Simulation summary

Pb2ZrTiO6 (PZT 50/50) (space group R3m, rhombohedral), Ag replacing Zr (AgZr) / DFT (r2SCAN) / QTAIM charge of the Ag atom with the defect in the +4 charge state: 1.22 e / QTAIM charge of the Ag atom with the defect in the +3 charge state: 1.20 e / QTAIM charge of the Ag atom with the defect in the 0 charge state: 1.35 e / QTAIM charge of the Ag atom with the defect in the -2 charge state: 1.00 e / QTAIM charge of the Ag atom with the defect in the -3 charge state: 0.65 e
zinc-blende BP (space group F-43m), interstitial Ag / DFT (r2SCAN) / QTAIM charge of the Ag atom with the defect in the +1 charge state: 0.23 e
Mg3CdTe4 (space group P-43m), Ag on Mg's site, an ordered alloy / r2SCAN+rVV10 / QTAIM charge of the Ag atom with the defect in the -1 charge state: 0.15 e